crystal & space group & case & method & remark & formation energy [eV] \\
\hline
Sn2GeSiO8 & Cmm2 & neutral O vacancy (site 3 of 4), 24-atom cell, from the pure elements & r2SCAN & doubtful: it includes the strain energy of another functional's geometry & 4.3 \\
B6P & R-3m & neutral B interstitial, 28-atom cell, P-rich & AM05 & doubtful: it includes the strain energy of another functional's geometry & 5.2 \\
B1 magnesium oxide & - & neutral fluorine in an interstitial position, 54-atom supercell, Mg-rich conditions & r2SCAN & - & 2.4 \\
rhombohedral ordered In$_{0.5}$Al$_{0.5}$N & R3m & neutral nitrogen vacancy (next to 1 Al), supercell size: 28 atoms, reference: pure elements & PBE+D4 & doubtful: it includes the strain energy of another functional's geometry & 1.9 \\
trigonal ordered Sn$_{0.25}$Ge$_{0.75}$ & P3m1 & neutral antisite tin on the germanium sublattice (site 5 of 6), 32-atom supercell, Ge-rich conditions & r²SCAN+rVV10 & doubtful: it includes the strain energy of another functional's geometry & -0.4 \\
rock-salt zinc oxide & Fm$\bar{3}$m & neutral zinc vacancy, 32-atom supercell, Zn-rich conditions & AM05 & doubtful: it includes the strain energy of another functional's geometry & 4.5 \\
HfTi & Cm & neutral Ti vacancy (site 3 of 3), 36-atom cell, Hf-rich & PBEsol & - & 2.1 \\
Zr3TiN4 & P4/mmm & neutral Zr vacancy (site 2 of 2), under +0.75% of biaxial strain in the (001) plane, 32-atom cell, from the pure elements & r²SCAN+SOC & doubtful: it includes the strain energy of another functional's geometry & 3.1 \\
marcasite-type ruthenium diarsenide & Pnnm & neutral antisite arsenic on the ruthenium sublattice, 24-atom supercell, Ru-rich conditions & r2SCAN & - & 5.1 \\
Sb2Te3 & R-3m & neutral Te vacancy (6-fold site), 35-atom cell, Sb-rich & PBE+D3(BJ) & - & 1.6 \\
SiGe3O8 & Immm & neutral O vacancy (site 1 of 3), 36-atom cell, from the pure elements & WC & doubtful: it includes the strain energy of another functional's geometry & 4.4 \\
hexagonal ordered Ta$_{0.5}$Nb$_{0.5}$C & P$\bar{6}$m2 & neutral carbon vacancy (next to 2 Nb and 3 Ta), supercell size: 32 atoms, reference: pure elements & PET-OMat-S (machine-learned potential) & - & 1.6 \\
rutile manganese(II) fluoride & - & neutral manganese vacancy, 24-atom supercell, Mn-rich conditions & PBE & - & 2.4 \\
rhombohedral In$_{2}$Ga$_{2}$AlAs$_{5}$ & R3m & neutral antisite arsenic on the gallium sublattice (site 2 of 2), supercell size: 40 atoms, reference: pure elements & MACE-MPA-0 (machine-learned potential) & - & 1.6 \\
cubic barium zirconate & - & neutral barium vacancy, supercell size: 40 atoms, reference: pure elements & PET-OMat-S+D3(BJ) (machine-learned potential) & - & 8.6 \\
Ba2FeNbO6 & P4/mmm & neutral Cu interstitial, 30-atom cell, from the pure elements & r2SCAN & not the ground state & 4.2 \\
fcc rhodium metal & - & neutral nitrogen in an interstitial position, supercell size: 27 atoms, reference: pure elements & LAK & doubtful: it includes the strain energy of another functional's geometry & 2.6 \\
orthorhombic IrAgSi$_{2}$ & Pmn2$_{1}$ & neutral iridium vacancy, supercell size: 32 atoms, reference: pure elements & r2SCAN & doubtful: it includes the strain energy of another functional's geometry & 1.8 \\
cubic lanthanum hexaboride & Pm$\bar{3}$m & neutral lanthanum self-interstitial, 28-atom supercell, La-rich conditions & r²SCAN+rVV10 & doubtful: it includes the strain energy of another functional's geometry & 11.3 \\
monoclinic zinc tungstate & - & neutral antisite tungsten on the zinc sublattice, supercell size: 24 atoms, reference: pure elements & PBEsol & - & 2.0 \\
monoclinic Pt$_{3}$S$_{2}$Se$_{4}$ & C2/m & neutral sulfur self-interstitial, supercell size: 27 atoms, reference: pure elements & PET-OMAD-S (machine-learned potential) & - & 2.4 \\
orthorhombic Mg$_{2}$HgZnO$_{4}$ & Amm2 & neutral antisite zinc on the mercury sublattice, supercell size: 32 atoms, reference: pure elements & optB88-vdW & doubtful: it includes the strain energy of another functional's geometry & -3.1 \\
rhombohedral Li$_{2}$IrReO$_{6}$ & R$\bar{3}$ & neutral lithium vacancy, supercell size: 40 atoms, reference: pure elements & PBE & - & 3.2 \\
monoclinic CaZrNb$_{2}$O$_{8}$ & C2 & neutral niobium vacancy (site 1 of 2), supercell size: 24 atoms, reference: pure elements & PBEsol & doubtful: it includes the strain energy of another functional's geometry & 16.1 \\